## CdSn3Se4 in P4/mmm
HSE results
E_form: -0.43 eV/atom

## Mn₄Pd₄Ge in I4/mmm
r²SCAN results
remark: not the ground state
E_form: -0.34 eV/atom

## Sn2GePb9 in P3m1
AM05 results
E_form: 0.30 eV/atom

## B8 BeTe
HSE results
remark: doubtful: it includes the strain energy of another functional's geometry
E_form: 0.06 eV/atom